DFT results

[rev-vdW-DF2] Ba₂Bi₂Se₅ (P3̄m1), neutral bismuth-on-selenium antisite defect (next to 6 Ba), calculated in a cell of 36 atoms (remark: doubtful: the moment doesn't fit the electron count, so bands are partly filled on this k-mesh): theoretical max. energy gap near E_F = 0.262 eV, theoretical HOMO-LUMO gap = 0.000 eV